First-principles data

formula; symmetry; case; functional; work function φ [eV]
Ti6AuIn; Pm-3; (210) facet; GGA-PBEsol; 4.0
Ti2ZnIn; P4/mmm; (111) facet; GGA-PBEsol; 4.4
tantalum digermanide; P6_222; (10-10) facet; r²SCAN; 4.3
Zr10Ga3Bi3; P-62m; (10-10) facet; r²SCAN; 4.2
Y2Ga; Pnma; (011) surface; r2SCAN+rVV10; 3.2
Tb3GaC; Pm-3m; (110) facet; r²SCAN; 2.3
Ba2Al; C2/m; (201) facet; r2SCAN+rVV10; 2.1
Sr2Pd3In; R-3m; (11-23) surface; r²SCAN; 2.9
Ba2Ga3Sn; Fmmm; (012) facet; r²SCAN; 3.2
Nd4GeTe3; I4/mmm; (100) facet; r²SCAN; 3.0
Hf4AlP; P4/mcc; (211) facet; r²SCAN; 4.1
Hf4GaSi; P4/mcc; (332) surface; r²SCAN; 4.1
Ta2Mo2C3; C2/m; (101) facet; r²SCAN; 3.9
Ti3MnB4; Pmmm; (112) facet; r²SCAN; 3.9
Li2SrBi2; P4/nmm; (111) facet; r²SCAN; 3.6
La5Ni2Cu5; C2/m; (30-1) facet, no spin; r²SCAN; 2.9